Calculated properties

* reconstructed bare monoclinic HfO₂(001) with O then replaced by 2 Cl at 2.8 per nm², recoil ejection of HfCl2 from the surface, whole-group outward normal kick of HfCl₂ (shared ligands counted), surface bonds 3 Hf-O + 2 Cl-Hf, Hf depth 2.27 Å below the highest atom, 1.06 nm² cell at 0 K: DFT (r2SCAN) mean Hf–O anchoring bond length, pre-kick 2.00 Å, mean Cl–Hf anchoring bond length, pre-kick 3.00 Å, mean Hf–Cl bond distance within the group prior to the kick 2.46 Å, total Bader charge of the group before recoil 1.16 e, Bader charge on the kicked Hf atom before the kick 2.50 e, average Bader charge on the bonded Hf neighbours prior to recoil 2.58 e
* fluorite CaF₂, point defect Nb_Ca: G0W0 from r2SCAN + r2SCAN relaxation energies (remark: less sure for a partly filled d or f shell; the host's gap may be too narrow; a doubtful quasiparticle; not converged with the cell's size; not checked against measurements) (0/−) acceptor level above the valence band 11.08 eV